{"formula": "a shorted capacitor of polar (Pca21) Hf0.5Zr0.5O2 (001) between SrO-ended SrVO3(001) electrodes", "case": "8 cation planes thick, ordered alloy, cubic perovskite SrVO3 strained to fit the film, abrupt single-domain model, polarization counted from cubic fluorite, at the interface that the polarization points toward", "xc": "r²SCAN+rVV10", "remark": "not checked against measurements; the electrode is strained by up to 6.8%", "2D density of O(film)···Sr(electrode) close contacts [per nm²]": 7.6, "shortest O(film)–Sr(electrode) distance [Å]": 2.46, "mean contact distance d(O_film–Sr_electrode) [Å]": 2.46, "2D density of Zr(film)···Sr(electrode) close contacts [per nm²]": 15.1, "shortest Zr(film)–Sr(electrode) distance [Å]": 3.55, "mean contact distance d(Zr_film–Sr_electrode) [Å]": 3.65}